amorphous SiO2 of ordinary density, built by bond switching, one H2O molecule
functional: transition-state theory on rev-vdW-DF2 on r2SCAN+rVV10 geometries
remark: not checked against measurements; the glass is a bond-switching model; uncertain by an order of magnitude or more; a real film may be far more permeable; in some cells a lower path may be missing
lg P at 200 °C (permeability P in mol/(m·s·Pa), dilute permeant, median over 5 cells): -18.7
lg P at 400 °C (permeability P in mol/(m·s·Pa), dilute permeant, median over 5 cells): -17.7
lg P at 900 °C (permeability P in mol/(m·s·Pa), dilute permeant, median over 5 cells): -16.5